At the TASK on r²SCAN geometries level, the Ia-3 phase of In$_2$O$_3$ with titanium incorporated at 3.12% of its indium sites (9.5×10²⁰ dopants per cm³) (periodic array of neutral dopants, site beside 6 O, at the undoped r2SCAN lattice, site symmetry 2, no spin-orbit coupling) (remark: not checked against measurements; another form is close in energy, and other methods may prefer it) shows a ratio of doped to pristine band group velocity at the Fermi level, with supercell folding corrected for of 0.95, a Bloch spectral weight of the unfolded band at the Fermi level E$_F$ of 92 %, a relative Ti weight in the band's Fermi-surface states of 3.2 % and a projected weight of the undoped band on the atom to be replaced, at the Fermi surface of 1.7 %.
According to HSE06 on r²SCAN geometries, a Zn atom (bonded to 3 O and 1 H; to 4 O without the defect; 1.79 Å from the defect) at an O vacancy holding one H (charge +1; as H on metal; the missing O was bonded to 1 In, 1 Ga and 2 Zn; nearest metals Ga at 1.9 Å, In at 2.2 Å, Zn at 2.3 Å, Zn at 2.5 Å and Zn at 3.6 Å) in melt-quenched amorphous InGaZnO$_4$ (quench rate 270 K/ps) (remark: such values missed their lab check; a learned potential made the glass; includes a lasting rearrangement of the glass) has a ⁶⁷Zn quadrupole coupling C_Q (eQV_zz/h) of -33.2 MHz.
At the rev-vdW-DF2//r²SCAN+rVV10 level, an inhibitor layer of 1-hexyne (bound by BuCCH → C6H9* + ½ H2) on bare (110) face of tungsten (1.48 nm² cell) (remark: r2SCAN+rVV10 missed its lab check on layers' densities and losses; the full layer's count is a toss-up) shows a coverage-dependent reaction energy per added molecule (4.7 to 5.4 molecules per nm²) of -2.49 eV and a coverage-dependent reaction energy per added molecule (5.4 to 6.1 molecules per nm²) of -1.88 eV.
At the HISS level, O_i near the a-HfO$_2$/a-InGaZn$_4$O$_7$ interface (3.1 Å into the amorphous InGaZn4O7 from interface 1, bonded to 1 Ga + 1 In + 2 Zn at charge 0, bonded to 1 Ga + 1 In + 2 Zn at charge -2) (remark: one site in one model; includes a wider rearrangement of the stack; the same calculation in HSE06 missed its lab check) shows an effective electron correlation energy, U_eff, of the defect in charge state -1 of -0.77 eV.
According to ωB97M-V//ωB97X-D3(BJ), the gas-phase dissociation WClBr → WCl + Br (remark: not checked against measurements; a ground state's spin is unsure) has a 0 K bond dissociation energy of 3.85 eV.
At the r²SCAN+rVV10 level, the polar Pca2₁ phase of Hf$_{0.5}$Zr$_{0.5}$O$_2$ with 6.25 cat.% Mg and compensating vacancies on 3.12% of O sites (stress-free, one quasi-random Hf15Zr15Mg2O62 cell, uniform polarization reversal through the tetragonal structure) (remark: not checked against measurements; the tetragonal structure is distorted) shows an energy barrier to polarisation reversal, ΔE$_b$ of 32.9 meV per formula unit, a reaction energy of polarization switching, E$_{final}$ − E$_{initial}$, without dopant rearrangement of 6.0 meV per formula unit and a spontaneous polarization P$_s$ (half the switched charge along c) of 45.5 μC/cm².
At the DFT-r2SCAN level, interstitial oxygen near the interface between SiO$_2$ and Si(110) (7.9 Å into the Si from interface 1, bonded to 2 Si at charge 0, Fermi level at the VBM of Si, against O2 molecules) (remark: one site in one model; not checked against measurements) shows an E$_{form}$(q = 0) of -2.77 eV.
According to transition-state theory on rev-vdW-DF2//r²SCAN+rVV10, the reaction GeH4(g) + H* → GeH3* + H2(g) (exchange with a surface group; the molecule's Ge atom gives one of its own H atoms to the leaving group, and takes the surface's) at a surface Si atom on H/Si(001)-(2×1) (2.36 nm² cell) (remark: not checked against measurements) has a common logarithm of the barrier-crossing frequency per free site, in s⁻¹, from the gas at 1 Torr and 400 °C of -8.2, a common logarithm of the barrier-crossing frequency per free site, in s⁻¹, from the gas at 1 Torr and 600 °C of -5.1, a common logarithm of the barrier-crossing frequency per free site, in s⁻¹, from the gas at 1 Torr and 800 °C of -3.1 and a common logarithm of the barrier-crossing frequency per free site, in s⁻¹, from the gas at 1 Torr and 1000 °C of -1.7.
At the ωB97X-D3(BJ) level, gaseous ICl2⁻ (singlet, anion of: iodine dichloride) shows a centre-to-ligand I–Cl distance of 2.544 angstrom and an angle subtended at I by two Cl atoms of 180 °.
At the DFT-r2SCAN level, the extrinsic stacking fault on (1 1 1) with displacement vector 1/6[1 1 -2] on each of two planes in fcc Cu (remark: not checked against measurements) shows a stacking fault energy of 0.053 J/m².
According to rev-vdW-DF2, the reaction Ti(N(CH3)2)N* → TiN* + N(CH3)2* on N/Ti-terminated TiN(100) has a stretched Ti-N bond length in the TS geometry (bond breaking) of 2.96 angstrom, a transition-state imaginary-mode wavenumber with immobile slab atoms, sign dropped of 133 cm⁻¹, a total net Bader charge of the adsorbed species in the TS geometry of -0.55 e and a ZPVE correction to the forward barrier height of -0.04 eV.
According to DFT (LDA), Mg-doped wurtzite BeO with Mg on 50% of cation sites (stress-free, one quasi-random Be24Mg24O48 cell) (remark: not checked against measurements) has an ε$_{11}$^S (static, ⊥ c) of 7.59, a low-frequency dielectric constant for E ∥ c, clamped cell of 9.73, an ε∞ (E ⊥ c) of 3.08 and an electronic contribution-only relative permittivity ε$_∞$,33, 3 ∥ c of 3.12.
At the scalar-relativistic r²SCAN level, an isolated neutral Kr–Lu atom pair (lowest electronic state found, classical scattering by the repulsive part of the potential, Kr striking Lu at rest, by laboratory energy) (remark: not checked against measurements) shows a S$_n$ at 148 eV of 330 eV Å², a S$_n$ at 444 eV of 615 eV Å², a S$_n$ at 1479 eV of 1140 eV Å² and a S$_n$ at 4437 eV of 1900 eV Å².
According to r²SCAN+rVV10, wurtzite GaN with Si on 6.25% of the cation sites and compensating vacancies on 2.08% of the cation sites (stress-free, one quasi-random Ga44Si3N48 cell, lowest unconstrained path found for polarization reversal in 48 formula units) has a volume per cation at the transition state of 22.81 Å3, a transition-state c/a ratio of 1.645 and a computed bandgap energy (at the transition state) of 1.6 eV.
At the B2GP-PLYP-D3(BJ)//ωB97X-D3(BJ) level, the gas-phase dissociative electron attachment e⁻ + AlH(NMe2) → AlH⁻ + NMe2 (remark: not checked against measurements) shows a thermochemical threshold at 0 K of 2.44 eV.
According to scalar-relativistic r²SCAN, an isolated neutral Ca–Ge atom pair (lowest electronic state found) has an energy gap between the two lowest electronic configurations found at 0.2 Å of 0.93 eV, an energy gap between the two lowest electronic configurations found at 0.25 Å of 0.26 eV, an energy gap between the two lowest electronic configurations found at 0.3 Å of 0.92 eV, an energy gap between the two lowest electronic configurations found at 0.35 Å of 0.91 eV, an energy gap between the two lowest electronic configurations found at 0.4 Å of 0.95 eV and an energy gap between the two lowest electronic configurations found at 0.45 Å of 0.31 eV.